Relaxed structures from a DFT study of a W vacancy near the interface of amorphous Al2O3 on monolayer WSe2

They can include metastable forms and reference structures, such as a clean host or a free molecule. Learned potentials proposed many of the starting structures, and made any amorphous part.

A periodic cell (Al64H8O100Se32W15, charge -2), relaxed in r2SCAN+rVV10:
219
Lattice="13.1978 0 0 0 11.4296 0 0 0 19.3007" pbc="T T T"
Se 4.104 6.405 1.186
Se 2.397 3.717 1.495
Se 5.829 3.712 1.481
Se 4.106 0.927 1.551
Se 7.467 0.998 1.593
Se 7.385 6.704 1.586
Se 2.407 9.577 1.637
Se 5.831 9.585 1.563
Se 9.139 9.603 1.567
Se 12.317 9.616 1.608
Se 0.792 0.972 1.659
Se 10.726 1.038 1.669
Se 9.077 3.884 1.658
Se 12.344 3.904 1.691
Se 0.855 6.739 1.657
Se 10.73 6.731 1.696
W 2.621 5.539 3.123
W 5.627 5.548 3.101
W 5.774 0.072 3.227
W 4.117 2.86 3.189
Se 4.122 7.574 3.232
W 7.464 8.691 3.181
W 9.077 0.04 3.287
W 12.348 0.047 3.329
W 2.479 0.066 3.276
W 0.812 2.898 3.302
W 7.431 2.894 3.277
W 10.705 2.935 3.345
W 9.035 5.771 3.304
W 12.39 5.777 3.336
W 0.763 8.724 3.266
W 10.717 8.653 3.305
Se 1.031 6.719 4.822
Se 7.21 6.726 4.8
Se 5.761 9.548 4.819
Se 4.14 0.991 4.908
Se 7.402 0.989 4.933
Se 2.546 3.836 4.93
Se 5.7 3.846 4.906
Se 2.468 9.571 4.91
Se 9.037 9.554 4.924
Se 0.837 1.004 4.959
Se 10.689 1.006 4.992
Se 9.022 3.886 4.987
Se 12.391 3.88 5.003
Se 10.701 6.736 4.979
Se 12.345 9.582 4.997
H 6.756 9.633 6.739
H 1.803 10.308 6.883
H 1.361 7.321 6.992
H 9.486 6.25 7.443
O 12.399 0.556 7.699
O 6.882 9.551 7.726
O 9.72 10.281 7.763
O 1.523 10.406 7.826
O 1.383 2.336 7.943
O 9.423 5.433 7.944
Al 10.661 0.415 8.012
O 1.297 7.502 7.957
O 6.814 6.033 8.114
O 4.207 7.506 8.104
O 9.13 1.124 8.234
O 11.595 3.16 8.345
O 6.996 3.375 8.279
O 4.26 1.917 8.398
O 12.018 5.933 8.373
O 12.134 8.927 8.352
Al 8.053 10.923 8.364
O 6.718 0.67 8.47
Al 12.962 2.158 8.452
O 4.311 4.733 8.525
Al 5.34 8.923 8.46
O 4.269 10.313 8.641
Al 13.04 10.504 8.553
Al 5.312 3.309 8.664
Al 12.848 7.334 8.712
Al 10.864 4.681 8.803
Al 7.908 4.901 8.784
Al 5.333 6.285 8.854
Al 5.086 0.434 8.995
Al 2.703 7.299 9.016
Al 10.568 9.434 9.034
Al 2.588 2.001 9.071
Al 8.09 2.219 9.051
Al 2.465 10.262 9.357
O 9.226 3.63 9.474
O 11.35 11.004 9.642
O 5.977 8.014 9.789
O 2.291 5.838 9.896
O 9.75 8.203 9.882
O 2.673 0.468 10.014
O 0.717 10.097 10.045
O 8.299 10.463 10.1
O 13.127 1.718 10.234
Al 3.575 4.591 10.207
O 2.865 8.646 10.191
O 2.449 3.16 10.45
O 5.233 3.384 10.509
O 0.09 7.403 10.466
O 10.578 5.442 10.643
O 4.906 5.925 10.628
O 5.069 0.619 10.742
O 7.732 1.759 10.708
O 7.565 4.975 10.66
Al 11.922 0.671 11.121
Al 0.961 5.949 11.121
Al 8.467 8.924 11.09
Al 9.182 4.322 11.17
O 0.008 4.426 11.255
Al 10.631 7.213 11.267
Al 8.521 0.252 11.45
Al 13.145 9.183 11.367
Al 0.864 2.775 11.486
Al 5.712 7.617 11.459
Al 6.123 1.78 11.565
Al 5.994 4.723 11.566
Al 3.478 0.586 11.659
O 10.211 0.865 11.662
O 11.427 8.805 11.721
O 9.011 7.413 11.95
Al 2.957 8.655 11.982
O 6.841 8.895 12.017
O 10.386 3.412 12.139
Al 11.657 4.681 12.157
O 12.589 10.793 12.247
O 3.579 10.331 12.397
O 1.938 6.173 12.51
O 1.279 8.84 12.542
O 9.027 10.042 12.476
O 7.019 0.383 12.57
O 1.832 0.95 12.556
O 6.545 3.261 12.645
O 6.395 6.317 12.632
O 11.599 6.43 12.647
O 4.335 7.756 12.6
O 12.511 1.806 12.654
O 4.258 1.857 12.805
O 4.451 4.737 13
O 1.738 3.414 13.055
Al 10.789 9.959 13.066
Al 10.556 1.871 13.214
O 8.707 5.068 13.168
Al 8.06 6.696 13.155
Al 0.274 0.463 13.475
Al 7.336 9.62 13.591
Al 2.575 5.065 13.708
O 8.682 2.164 13.772
O 12.161 4.252 13.817
Al 4.941 6.442 13.777
Al 2.685 1.919 13.898
Al 5.142 3.182 13.904
Al 7.897 3.729 13.894
O 10.767 0.033 14.058
Al 3.914 10.35 14.134
Al 7.476 0.956 14.158
Al 11.758 7.028 14.281
O 7.86 7.997 14.339
Al 1.145 8.933 14.285
Al 0.422 3.504 14.361
O 10.922 8.648 14.378
O 5.543 9.931 14.625
O 0.457 10.512 14.706
O 3.51 6.162 14.812
O 2.848 9.069 14.84
O 7.905 10.823 14.792
O 3.297 0.426 14.874
O 0.912 1.831 14.86
O 6.1 1.767 14.927
O 3.616 3.174 14.942
O 6.487 4.266 14.858
O 0.166 7.609 14.932
O 10.939 2.285 14.966
O 1.363 4.852 15.033
Al 11.162 4.026 15.321
O 5.785 6.942 15.416
O 11.051 5.913 15.476
Al 10.617 0.624 15.739
O 9.373 4.136 15.935
Al 7.516 7.608 16.071
Al 10.529 8.908 16.126
O 12.741 3.583 16.236
Al 4.351 6.405 16.317
O 8.917 1.171 16.396
Al 5.732 10.111 16.409
O 12.229 0.513 16.539
O 9.368 7.672 16.537
O 9.903 10.447 16.55
Al 0.168 10.555 16.539
Al 8.208 10.873 16.549
Al 6.566 4.657 16.56
Al 3.185 0.484 16.651
Al 6.047 1.729 16.702
Al 0.291 1.854 16.693
Al 3.566 3.436 16.701
Al 0.837 4.768 16.706
Al 9.592 5.894 16.661
Al 2.996 8.934 16.667
O 7.699 5.952 16.829
Al 0.163 7.772 16.768
O 7.151 9.183 16.814
O 12.121 9.033 16.882
Al 8.931 2.785 17.033
O 4.782 4.764 16.978
O 1.31 9.147 16.984
O 4.038 10.355 16.965
O 6.564 0.118 17.077
O 1.485 0.463 17.08
O 4.298 1.843 17.152
O 7.113 3.073 17.256
O 1.939 3.496 17.293
O 3.724 7.577 17.347
O 0.473 6.255 17.451
O 10.215 2.785 18.212
O 10.318 5.376 18.155
O 12.759 2.142 18.409
H 11.755 2.309 18.357
H 10.376 3.741 18.428
H 10.582 6.008 18.831
H 13.119 2.817 19.004

A periodic cell (Al64H8O100Se32W15, charge -4, net moment 2 μB), relaxed in r2SCAN+rVV10:
219
Lattice="13.1978 0 0 0 11.4296 0 0 0 19.3007" pbc="T T T"
Se 4.051 6.477 1.515
Se 4.039 0.865 1.595
Se 7.371 0.919 1.579
Se 2.385 3.69 1.577
Se 5.717 3.686 1.577
Se 8.999 3.806 1.65
Se 7.331 6.634 1.584
Se 5.688 9.474 1.612
Se 9.05 9.522 1.551
Se 12.3 9.532 1.596
Se 0.778 0.876 1.664
Se 10.672 0.958 1.677
Se 12.295 3.84 1.679
Se 0.803 6.686 1.683
Se 10.677 6.677 1.688
Se 2.469 9.428 1.758
W 2.46 5.554 3.244
W 5.681 5.585 3.214
W 7.385 8.599 3.19
W 5.714 11.422 3.249
W 0.742 2.807 3.304
W 4.048 2.767 3.26
W 7.375 2.794 3.285
W 10.647 2.888 3.326
W 8.986 5.709 3.291
W 12.324 5.718 3.334
W 10.662 8.601 3.287
W 0.706 8.652 3.312
W 2.431 11.412 3.323
W 8.983 11.382 3.265
W 12.318 11.379 3.316
Se 4.059 6.602 4.814
Se 5.654 9.446 4.831
Se 7.342 0.896 4.944
Se 10.629 0.922 4.926
Se 5.694 3.739 4.929
Se 0.863 6.668 4.896
Se 7.273 6.68 4.861
Se 8.963 9.479 4.907
Se 0.767 0.926 4.969
Se 4.088 0.897 4.957
Se 2.42 3.72 4.958
Se 8.968 3.816 4.973
Se 12.323 3.812 4.99
Se 10.641 6.682 4.96
Se 2.394 9.512 5.007
Se 12.269 9.517 5.013
H 6.697 9.657 6.683
H 1.707 10.353 6.918
H 1.429 7.435 7.009
Al 10.549 0.416 7.351
H 9.474 6.336 7.439
O 6.888 9.582 7.684
O 9.759 10.255 7.726
O 12.258 0.573 7.766
O 9.453 5.509 7.931
O 1.484 10.524 7.879
O 9.124 1.098 8.038
O 1.344 2.269 7.978
O 1.365 7.586 7.98
O 6.843 6.021 8.129
O 4.247 7.524 8.14
O 6.985 3.365 8.219
O 11.703 3.319 8.323
O 12.066 6.076 8.287
O 12.173 8.998 8.338
Al 8.079 10.901 8.315
O 4.264 1.926 8.401
O 6.748 0.679 8.495
Al 12.909 2.155 8.476
O 4.313 4.748 8.538
Al 5.374 8.941 8.453
Al 5.31 3.325 8.626
Al 10.962 4.819 8.705
Al 7.947 4.861 8.709
Al 12.904 7.444 8.701
O 4.294 10.328 8.656
Al 13.006 10.582 8.675
Al 5.357 6.287 8.838
Al 8.07 2.15 8.915
Al 5.099 0.45 9.004
Al 2.747 7.323 9.041
Al 2.586 1.999 9.073
Al 10.625 9.532 9.068
O 9.242 3.565 9.286
Al 2.475 10.284 9.363
O 6.043 8.044 9.785
O 2.326 5.862 9.922
O 9.824 8.259 9.9
O 11.509 10.868 9.856
O 2.716 0.485 10.038
O 0.787 10.1 10.108
O 8.353 10.479 10.066
Al 3.604 4.606 10.227
O 2.919 8.668 10.208
O 13.113 1.723 10.261
O 2.468 3.176 10.45
O 5.298 3.392 10.49
O 0.106 7.419 10.471
O 7.817 1.793 10.642
O 10.613 5.418 10.567
O 4.971 5.932 10.617
O 7.67 4.91 10.659
O 5.113 0.659 10.752
Al 9.276 4.17 10.941
Al 0.97 5.964 11.125
Al 8.497 8.936 11.077
Al 11.934 0.643 11.155
O 0.011 4.437 11.263
Al 10.639 7.214 11.259
Al 8.57 0.267 11.418
Al 13.153 9.21 11.4
Al 6.21 1.831 11.504
Al 0.869 2.785 11.489
Al 6.073 4.737 11.54
Al 5.754 7.639 11.451
Al 3.515 0.615 11.675
O 10.226 0.901 11.683
O 11.469 8.762 11.819
O 8.996 7.393 11.912
Al 2.991 8.694 11.99
O 6.862 8.936 12.016
O 10.34 3.442 12.142
Al 11.648 4.679 12.159
O 12.602 10.79 12.325
O 3.62 10.359 12.414
O 7.078 0.442 12.529
O 1.931 6.161 12.526
O 9.062 10.051 12.458
O 1.842 0.953 12.57
O 6.587 3.289 12.638
O 6.442 6.325 12.614
O 11.559 6.403 12.65
O 4.363 7.759 12.583
O 1.314 8.848 12.558
O 12.51 1.813 12.682
O 4.246 1.887 12.818
O 4.466 4.744 12.979
O 1.733 3.417 13.06
Al 10.814 9.951 13.097
Al 10.559 1.873 13.242
Al 8.095 6.734 13.197
Al 0.292 0.477 13.509
O 8.759 5.201 13.536
Al 7.36 9.645 13.592
Al 2.582 5.062 13.721
O 8.693 2.208 13.809
O 12.146 4.241 13.818
Al 4.962 6.434 13.755
Al 2.689 1.934 13.907
Al 5.15 3.189 13.896
Al 7.91 3.78 13.927
O 10.753 0.035 14.08
Al 7.488 0.989 14.138
Al 3.928 10.374 14.155
Al 11.748 7.023 14.283
O 7.876 8.059 14.344
Al 1.16 8.939 14.298
Al 0.414 3.505 14.369
O 10.912 8.639 14.409
O 5.558 9.955 14.635
O 0.479 10.518 14.734
O 3.53 6.165 14.803
O 2.866 9.084 14.844
O 7.921 10.863 14.78
O 3.303 0.445 14.889
O 0.923 1.836 14.872
O 6.096 1.752 14.916
O 3.617 3.199 14.939
O 6.454 4.234 14.879
O 0.165 7.616 14.925
O 10.951 2.286 14.979
O 1.361 4.854 15.037
Al 11.16 4.03 15.345
O 5.811 6.94 15.383
O 11.083 5.913 15.506
Al 10.631 0.628 15.762
O 9.418 4.117 16.024
Al 7.531 7.608 16.066
O 12.745 3.582 16.239
Al 10.535 8.897 16.154
Al 4.38 6.414 16.305
O 8.946 1.172 16.441
Al 5.741 10.111 16.424
O 12.248 0.52 16.549
O 9.371 7.66 16.546
Al 8.218 10.883 16.546
Al 6.569 4.647 16.576
O 9.908 10.44 16.552
Al 0.182 10.559 16.561
Al 3.197 0.498 16.667
Al 6.06 1.732 16.695
Al 0.322 1.867 16.719
Al 3.575 3.446 16.706
Al 0.841 4.76 16.714
Al 9.6 5.88 16.677
Al 3.011 8.948 16.676
O 7.698 5.947 16.822
Al 0.17 7.768 16.768
O 7.168 9.189 16.803
O 12.132 9.032 16.896
O 4.785 4.772 16.973
O 1.322 9.14 16.98
O 4.048 10.373 16.968
O 6.575 0.122 17.071
O 1.5 0.46 17.093
O 4.313 1.856 17.146
Al 8.954 2.777 17.103
O 7.125 3.065 17.266
O 1.932 3.457 17.267
O 3.785 7.609 17.32
O 0.503 6.256 17.444
O 10.326 5.381 18.174
O 10.256 2.769 18.263
O 12.792 2.138 18.421
H 11.786 2.31 18.399
H 10.409 3.727 18.473
H 10.518 5.997 18.89
H 13.174 2.724 19.091

A periodic cell (Al64H8O100Se32W15, charge +2, net moment 2 μB), relaxed in HSE06+D3(BJ):
219
Lattice="13.1978 0 0 0 11.4296 0 0 0 19.3007" pbc="T T T"
Se 0.536 0.927 1.633
Se 10.473 0.942 1.646
Se 7.223 0.956 1.601
Se 2.214 3.712 1.622
Se 5.508 3.717 1.625
Se 5.555 9.526 1.641
Se 8.853 9.511 1.587
Se 12.081 9.509 1.601
Se 3.866 0.879 1.652
Se 8.813 3.795 1.663
Se 12.103 3.805 1.685
Se 0.584 6.627 1.666
Se 7.133 6.62 1.651
Se 10.455 6.638 1.651
Se 2.174 9.508 1.654
Se 3.856 6.634 1.788
W 0.565 2.816 3.318
W 3.86 2.797 3.309
W 7.169 2.821 3.31
W 10.459 2.838 3.316
W 2.207 5.549 3.315
W 5.513 5.56 3.314
W 8.809 5.694 3.313
W 12.103 5.698 3.319
W 10.462 8.543 3.289
W 0.49 8.574 3.284
W 7.232 8.575 3.258
W 2.141 11.407 3.282
W 5.617 11.427 3.268
W 8.82 11.394 3.283
W 12.115 11.388 3.295
Se 2.259 9.418 4.797
Se 5.488 9.452 4.786
Se 3.877 0.845 4.921
Se 10.463 0.918 4.944
Se 3.858 6.542 4.913
Se 0.585 6.634 4.937
Se 7.126 6.656 4.935
Se 8.825 9.496 4.941
Se 0.541 0.911 4.965
Se 7.205 0.917 4.972
Se 2.215 3.702 5.015
Se 5.512 3.705 5.001
Se 8.81 3.787 4.975
Se 12.108 3.789 4.98
Se 10.455 6.654 4.969
Se 12.083 9.504 4.967
H 1.734 11.151 7.189
H 1.43 8.396 7.354
H 9.576 6.302 7.566
O 12.347 0.575 7.688
H 7.442 8.43 7.812
O 6.98 9.282 7.785
O 9.735 10.252 7.768
O 1.492 10.46 7.813
O 1.424 2.146 7.884
O 9.482 5.43 7.945
O 1.362 7.656 7.969
Al 10.642 0.378 8.109
O 6.887 6.084 8.119
O 4.251 7.471 8.097
O 9.114 1.116 8.213
O 6.616 0.37 8.255
O 11.714 3.256 8.319
O 7.101 3.354 8.305
O 12.052 6.021 8.301
O 12.17 8.968 8.338
O 4.313 1.9 8.372
Al 8.047 10.842 8.383
Al 12.995 2.16 8.46
O 4.419 4.689 8.501
Al 5.332 8.899 8.507
O 4.231 10.263 8.598
Al 13.012 10.565 8.633
Al 5.406 3.258 8.713
Al 12.902 7.385 8.729
Al 10.96 4.747 8.836
Al 7.965 4.933 8.818
Al 5.389 6.269 8.892
Al 5.07 0.374 8.97
Al 2.758 7.308 9.025
Al 2.64 1.981 9.059
Al 8.3 2.325 9.115
Al 10.597 9.417 9.06
Al 2.472 10.245 9.397
O 9.35 3.686 9.533
O 11.377 11.004 9.656
O 2.293 5.82 9.798
O 5.946 7.962 9.824
O 9.795 8.169 9.879
O 2.728 0.454 9.999
O 0.749 10.061 10.043
Al 3.596 4.593 10.149
O 8.401 10.44 10.102
O 13.17 1.7 10.213
O 2.913 8.634 10.211
O 2.48 3.165 10.388
O 5.307 3.328 10.515
O 0.118 7.386 10.476
O 7.746 1.685 10.618
O 7.61 4.98 10.646
O 10.677 5.48 10.645
O 4.905 5.859 10.626
O 5.118 0.579 10.709
Al 1.027 5.94 11.105
Al 8.571 8.926 11.131
Al 11.975 0.704 11.167
Al 9.257 4.424 11.239
O 0.084 4.417 11.258
Al 10.728 7.221 11.291
Al 8.58 0.246 11.444
Al 0 9.176 11.392
Al 6.157 1.766 11.525
Al 0.929 2.752 11.497
Al 5.781 7.645 11.507
Al 3.542 0.565 11.65
O 10.256 0.904 11.649
Al 6.021 4.705 11.567
O 11.476 8.83 11.706
O 9.111 7.418 11.977
Al 3.008 8.609 12.006
O 6.936 8.899 12.012
O 10.458 3.448 12.156
Al 11.752 4.684 12.175
O 12.652 10.802 12.245
O 2.079 6.17 12.437
O 3.611 10.316 12.383
O 7.082 0.397 12.538
O 1.887 0.988 12.513
O 1.327 8.819 12.545
O 9.102 10.063 12.484
O 12.58 1.817 12.627
O 6.618 3.239 12.615
O 6.463 6.323 12.611
O 4.414 7.759 12.628
O 11.694 6.436 12.658
O 4.332 1.845 12.773
O 1.828 3.428 13.043
O 4.553 4.726 13.009
O 8.755 5.069 13.1
Al 8.118 6.71 13.148
Al 10.859 9.978 13.071
Al 10.609 1.897 13.221
Al 0.344 0.482 13.462
Al 7.397 9.626 13.597
Al 2.677 5.08 13.684
O 8.754 2.171 13.779
Al 7.949 3.722 13.828
O 12.252 4.251 13.826
Al 5.038 6.423 13.788
Al 2.769 1.934 13.86
Al 5.221 3.172 13.891
O 10.836 0.061 14.039
Al 7.524 0.973 14.117
Al 3.976 10.354 14.107
Al 11.842 7.045 14.283
O 7.923 8.004 14.335
Al 1.21 8.954 14.28
Al 0.526 3.532 14.352
O 11.016 8.667 14.368
O 5.609 9.943 14.593
O 0.527 10.531 14.693
O 3.352 0.434 14.831
O 0.961 1.837 14.828
O 6.594 4.274 14.826
O 3.608 6.161 14.812
O 2.911 9.08 14.819
O 7.954 10.855 14.778
O 6.163 1.782 14.904
O 3.691 3.17 14.928
O 0.248 7.626 14.933
O 11.024 2.296 14.98
O 1.45 4.889 15.007
Al 11.259 4.04 15.32
O 5.896 6.907 15.43
O 11.158 5.928 15.483
Al 10.669 0.624 15.721
O 9.501 4.163 15.973
Al 7.61 7.617 16.074
Al 10.607 8.923 16.106
O 12.868 3.59 16.24
Al 4.444 6.412 16.319
O 9.018 1.182 16.435
Al 5.808 10.142 16.364
O 12.272 0.487 16.54
Al 6.675 4.689 16.518
O 9.454 7.685 16.518
O 9.961 10.45 16.524
Al 0.234 10.55 16.512
Al 8.276 10.898 16.523
Al 3.246 0.514 16.597
Al 0.284 1.819 16.606
Al 3.075 8.947 16.628
Al 6.12 1.754 16.672
Al 3.674 3.482 16.683
Al 0.953 4.82 16.684
Al 9.712 5.915 16.678
Al 0.228 7.791 16.747
O 7.212 9.201 16.803
O 7.82 5.96 16.872
O 12.196 9.054 16.882
O 4.106 10.381 16.93
Al 9.013 2.807 17.024
O 4.908 4.78 16.969
O 1.389 9.156 16.985
O 6.635 0.142 17.068
O 1.542 0.506 17.056
O 4.367 1.861 17.137
O 7.194 3.09 17.236
O 3.796 7.594 17.33
O 2.121 3.709 17.378
O 0.415 6.258 17.462
O 10.55 5.51 18.188
H 11.475 5.777 18.159
H 11.818 2.379 18.343
O 10.221 2.876 18.299
O 12.811 2.187 18.388
H 10.418 3.837 18.418
H 0.018 2.963 18.786

A periodic cell (Al64H8O100Se32W15, charge +1, net moment 1 μB), relaxed in HSE06+D3(BJ):
219
Lattice="13.1978 0 0 0 11.4296 0 0 0 19.3007" pbc="T T T"
Se 5.793 9.54 1.49
Se 4.009 0.884 1.632
Se 7.362 0.963 1.565
Se 10.642 0.978 1.629
Se 2.353 3.728 1.588
Se 5.661 3.715 1.552
Se 8.98 3.827 1.627
Se 7.312 6.633 1.556
Se 10.637 6.688 1.631
Se 12.268 9.546 1.627
Se 9.065 9.556 1.551
Se 0.694 0.957 1.652
Se 12.264 3.853 1.678
Se 4.002 6.581 1.655
Se 0.748 6.694 1.68
Se 2.418 9.508 1.76
W 7.357 8.625 3.118
W 5.753 0.002 3.25
W 8.981 0.006 3.245
W 5.681 5.577 3.219
W 2.31 0.002 3.287
W 12.257 0.004 3.305
W 4.017 2.827 3.265
W 0.717 2.859 3.31
W 7.321 2.858 3.252
W 10.611 2.873 3.295
W 2.37 5.572 3.271
W 8.968 5.737 3.258
W 12.259 5.742 3.315
W 0.663 8.633 3.338
W 10.617 8.579 3.279
Se 4.039 6.684 4.725
Se 5.578 9.512 4.708
Se 7.254 6.713 4.829
Se 4.039 0.894 4.903
Se 7.353 0.968 4.913
Se 10.592 0.962 4.935
Se 5.668 3.757 4.935
Se 8.946 3.835 4.927
Se 0.757 6.658 4.929
Se 10.591 6.688 4.95
Se 8.913 9.521 4.876
Se 0.698 0.96 4.965
Se 2.389 3.743 4.981
Se 12.255 3.827 4.966
Se 2.288 9.521 4.97
Se 12.197 9.548 4.974
H 1.748 10.627 6.979
H 1.391 8.257 7.296
H 9.534 6.26 7.512
O 12.335 0.568 7.706
H 7.417 8.458 7.771
O 6.946 9.304 7.793
O 9.706 10.255 7.776
O 1.38 2.245 7.92
O 9.439 5.415 7.947
O 1.464 10.409 7.874
O 1.314 7.592 7.989
Al 10.622 0.384 8.104
O 6.844 6.079 8.126
O 4.207 7.469 8.11
O 9.089 1.114 8.223
O 6.595 0.398 8.293
O 11.643 3.223 8.343
O 7.057 3.352 8.314
O 12.007 5.996 8.338
O 4.273 1.898 8.388
O 12.133 8.954 8.366
Al 8.019 10.851 8.382
Al 12.957 2.163 8.472
O 4.376 4.687 8.518
Al 5.301 8.895 8.505
O 4.209 10.261 8.621
Al 12.989 10.55 8.636
Al 5.363 3.256 8.716
Al 12.857 7.366 8.744
Al 10.906 4.725 8.843
Al 7.921 4.928 8.82
Al 5.346 6.264 8.894
Al 5.037 0.377 8.983
Al 2.717 7.298 9.041
Al 2.596 1.984 9.066
Al 8.251 2.314 9.114
Al 10.56 9.42 9.07
Al 2.442 10.242 9.411
O 9.298 3.681 9.543
O 11.341 11.004 9.666
O 2.266 5.815 9.835
O 5.912 7.96 9.827
O 9.756 8.173 9.89
O 2.692 0.456 10.01
O 0.711 10.084 10.075
O 8.361 10.44 10.108
O 13.132 1.702 10.233
Al 3.564 4.584 10.169
O 2.87 8.63 10.224
O 2.455 3.155 10.42
O 5.272 3.328 10.524
O 0.084 7.382 10.492
O 7.716 1.69 10.634
O 4.875 5.861 10.637
O 5.08 0.583 10.725
O 7.569 4.982 10.657
O 10.627 5.471 10.66
Al 0.987 5.936 11.124
Al 8.525 8.923 11.132
Al 11.936 0.695 11.171
Al 9.21 4.413 11.246
O 0.042 4.414 11.272
Al 10.681 7.216 11.297
Al 8.541 0.242 11.449
Al 13.157 9.173 11.4
Al 6.127 1.766 11.532
Al 0.893 2.752 11.503
Al 5.735 7.633 11.507
Al 5.986 4.702 11.575
Al 3.5 0.571 11.659
O 10.217 0.895 11.661
O 11.437 8.82 11.717
O 9.064 7.414 11.982
Al 2.967 8.616 12.015
O 6.89 8.891 12.017
O 10.413 3.44 12.167
Al 11.705 4.679 12.182
O 12.599 10.794 12.265
O 3.572 10.317 12.395
O 7.044 0.393 12.546
O 1.843 0.978 12.531
O 2.022 6.164 12.469
O 9.059 10.054 12.49
O 12.531 1.807 12.646
O 6.576 3.237 12.627
O 6.417 6.317 12.623
O 4.369 7.754 12.632
O 1.287 8.819 12.557
O 11.647 6.429 12.667
O 4.283 1.844 12.79
O 4.505 4.722 13.015
O 1.78 3.42 13.058
O 8.71 5.064 13.11
Al 10.819 9.974 13.076
Al 10.568 1.888 13.229
Al 8.073 6.705 13.152
Al 0.299 0.475 13.475
Al 7.357 9.619 13.599
Al 2.628 5.069 13.701
O 8.711 2.166 13.785
Al 7.91 3.719 13.848
O 12.205 4.244 13.834
Al 4.988 6.419 13.793
Al 2.722 1.927 13.874
Al 5.176 3.167 13.897
O 10.783 0.053 14.051
Al 7.485 0.966 14.128
Al 3.931 10.352 14.12
Al 11.795 7.039 14.291
O 7.878 7.997 14.34
Al 1.166 8.946 14.291
Al 0.477 3.522 14.365
O 10.97 8.662 14.377
O 5.562 9.938 14.604
O 0.484 10.523 14.704
O 3.309 0.43 14.847
O 0.918 1.831 14.843
O 6.544 4.27 14.836
O 3.562 6.153 14.821
O 2.867 9.074 14.831
O 7.911 10.843 14.783
O 6.121 1.776 14.911
O 3.647 3.169 14.938
O 0.201 7.619 14.942
O 10.975 2.288 14.99
O 1.402 4.878 15.023
Al 11.21 4.032 15.326
O 5.845 6.907 15.434
O 11.107 5.919 15.487
Al 10.622 0.615 15.73
O 9.435 4.157 15.95
Al 7.561 7.611 16.077
Al 10.56 8.917 16.114
O 12.815 3.581 16.249
Al 4.399 6.405 16.326
O 8.961 1.17 16.424
Al 5.76 10.132 16.377
O 12.228 0.478 16.541
Al 6.628 4.679 16.529
O 9.406 7.678 16.519
O 9.914 10.443 16.536
Al 0.19 10.543 16.523
Al 8.226 10.884 16.53
Al 3.201 0.505 16.614
Al 0.242 1.811 16.625
Al 3.028 8.94 16.643
Al 6.075 1.744 16.679
Al 3.627 3.473 16.693
Al 0.901 4.805 16.7
Al 9.657 5.907 16.675
Al 0.181 7.782 16.758
O 7.168 9.194 16.806
O 7.769 5.954 16.871
O 12.149 9.045 16.888
O 4.06 10.372 16.941
Al 8.967 2.796 17.008
O 4.861 4.773 16.977
O 1.341 9.146 16.991
O 6.588 0.132 17.069
O 1.497 0.492 17.065
O 4.323 1.854 17.143
O 7.151 3.081 17.238
O 3.748 7.584 17.336
O 2.069 3.685 17.379
O 0.369 6.249 17.466
O 10.205 2.85 18.249
O 10.483 5.48 18.178
H 11.401 5.769 18.186
H 11.773 2.344 18.343
O 12.767 2.151 18.393
H 10.392 3.81 18.393
H 13.162 2.901 18.849
